First-principles data

We ran PBEsol on the (100) surface of HfSnO4 [Cmmm] (6.7 Å film) and found that its electron affinity is 5.92 eV.
When an atomically thin sheet of GaS [P-6m2] (1-layer) is calculated with revPBE, the electron affinity is 3.58 eV.
When the (1 1 0) surface of Pb3Se2Te [I4/mmm] (9.3 Å slab) is calculated with PBE0@PBE, the electron affinity is 3.28 eV.
We ran HSE06@PBE on the (0 1 0) surface of Al2LiNaO4 [C2/m] (7.1 Å slab) and found that its electron affinity is 1.84 eV.
When the (11-20) surface of Zn4HgS5 [R3m] (3.8 Å slab) is calculated with PBEsol+D3(BJ), the electron affinity is 3.40 eV.
We ran r²SCAN+D4 on the (10-10) surface of wurtzite AlAs (13.9 Å slab) and found that its electron affinity is 3.80 eV. When AlAs (F-43m) is measured, the electron affinity is 3.5 eV (300 K).
When the (0 1 0) surface of SnSi2N4 [P2_1/m] (6.1 Å slab) is calculated with HSE06@PBE, the electron affinity is 4.88 eV.
We ran PBEsol on the (0 0 1) surface of TiO2 [Pnma] (13.5 Å slab) and found that its electron affinity is 3.99 eV. When TiO2 (phase not stated) is measured, the electron affinity is 3.9 eV.
We ran LDA on the (0 1 0) surface of MgSiP2 [Pna2_1] (12.1 Å slab) and found that its electron affinity is 3.97 eV.
When the (11-20) surface of Si9C [R3m] (3.7 Å film) is calculated with r²SCAN, the electron affinity is 4.58 eV.
When a sheet of In2SeS [P-3m1] (4 layers) is calculated with vdW-DF-cx, the electron affinity is 4.86 eV.
When the (11-20) surface of InAlSb2 [R3m] (8.9 Å film) is calculated with LDA, the electron affinity is 4.23 eV.
We ran PBEsol on the (0 0 1) surface of NbScO4 [I4_1/a] (8.0 Å slab) and found that its electron affinity is 4.36 eV.
We ran optB86b-vdW on an atomically thin sheet of Ga2TeSe [Cm] (2L) (remark: doubtful) and found that its electron affinity is 4.05 eV.
We ran PBE0@PBE on a sheet of BiSbSe2Te [R3m] (2 layers) (remark: doubtful) and found that its electron affinity is 4.35 eV.
We ran PBEsol on the (1 1 0) surface of TiHfO4 [I4_1/amd] (4.8 Å slab) and found that its electron affinity is 4.38 eV.
We ran PBEsol on the (10-10) surface of Sn3SSe2 [P-3m1] (7.2 Å slab) and found that its electron affinity is 4.35 eV.
When the (1 0 0) surface of chalcostibite CuSbS2 (6.0 Å slab) is calculated with PBE, the electron affinity is 4.75 eV. Measurements on CuSbS2 (Pnma) find an electron affinity of 3.43 eV (XPS).
When a sheet of HfO2 [P-3m1] (1 layer) is calculated with LDA, the electron affinity is 3.19 eV. When HfO2 (phase not stated) is measured, the electron affinity is 2.5 eV.
When the (1 0 0) surface of SrBaO4 [Pmn2_1] (5.1 Å slab) is calculated with PBEsol, the electron affinity is 0.93 eV.
When the (1 1 1) surface of TeS3 [Im-3m] (9.6 Å slab) is calculated with RPBE, the electron affinity is 5.22 eV.
We ran rev-vdW-DF2 on a sheet of WMo2S3Se3 [Cm] (2 layers) (remark: doubtful) and found that its electron affinity is 4.33 eV.
We ran PBE on the (0 1 0) surface of BiAgS [Pnma] (4.4 Å slab) and found that its electron affinity is 4.56 eV.
We ran PBE+D3(BJ) on the (1 0 0) surface of Al2InAs3 [I-4m2] (8.2 Å slab) and found that its electron affinity is 4.11 eV.
When the (1 1 0) surface of zinc-blende SiGe (slab thickness 9.9 Å, H-passivated) is calculated with r²SCAN, the electron affinity is 3.35 eV.
When an atomically thin sheet of berndtite (SnS2) [P-3m1] (2L) is calculated with r²SCAN+D3(BJ), the electron affinity is 5.21 eV. As measured, SnS2 (P-3m1) has an electron affinity of 4.16 eV (single crystal, 300 K, slight surface contamination, possible band bending, XPS and IPES).
When the (10-10) surface of layered hexagonal AlN (8.6 Å slab) is calculated with PBE, the electron affinity is 3.01 eV. When AlN (P63mc) is measured, the electron affinity is 1.9 eV.
When the (010) surface of ScIn2Cu3O6 [C2/m] (4.9 Å film) is calculated with r²SCAN+D3(BJ)-ATM, the electron affinity is 3.64 eV.
We ran PBE+D3(BJ) on the (010) surface of Sr3As4 [Fdd2] (13.3 Å film) and found that its electron affinity is 2.70 eV.
We ran PBEsol on the (0001) surface of Te [P3_121] (6.0 Å slab) and found that its electron affinity is 4.90 eV. In the lab, Te (P3121) shows an electron affinity of 4.6 eV.
We ran HSE06@PBE on the (010) surface of In2GaAl2P5 [Cm] (7.9 Å film) and found that its electron affinity is 3.84 eV.
When the (1 0 0) surface of HfSiO4 [I-4m2] (5.6 Å slab) is calculated with HSE06@PBE, the electron affinity is 2.27 eV.